Compound, Space group, System, Functional, Remark, Result
amorphous SiO2 with 4.1 OH/nm², -, "reaction O-[C3H9Si]* + MoOF4 → O-MoOF3* + [C3H9Si]F at a full inhibitor layer of (dimethylamino)trimethylsilane (bound by SiMe3(NMe2) + H* → SiC3H9* + C2H7N; 2.8 per nm²), surface cell area 1.45 nm², p = 10 Pa", transition-state theory on ωB97M-V//r2SCAN+rVV10, not checked against measurements; one patch of a glass that a learned potential made; the separated products may be too high; the slab has a lower form; with estimated vibrations, EA (Arrhenius) for volatile product desorption at 400 °C 0.88 eV; log10 of the rate coefficient for desorption of the gaseous product in s⁻¹ at 400 °C 12.4
product complex of the gas-phase silylation Ti(N(CH3)2)4 + SiH4 → Ti(N(CH3)2)3(SiH3) + HN(CH3)2, -, S = 0, PBE0-D3(BJ)//ωB97X-D3(BJ), not checked against measurements, relative enthalpy ΔH at 298 K (isolated reactants taken as zero) 32.6 kJ mol⁻¹
gaseous CuBr2, -, name: copper dibromide, r2SCAN-D4//ωB97X-D3(BJ), not checked against measurements; the double hybrid and the other functionals disagree; a ground state's spin is unsure, first adiabatic ionization energy 9.91 eV
SiC, F-43m, "90° Shockley partial, Burgers vector 1/6⟨112⟩, line along ⟨110⟩, glide plane (111), core structure: glide set, with the double-period reconstruction, dipole array with cores 15 Å apart", dielectric-dependent r2SCAN hybrid on r2SCAN geometries, not checked against measurements, "average line energy of the C- and Si-terminated dislocation cores, sum of core, elastic strain and fault terms 1.373 eV/Å"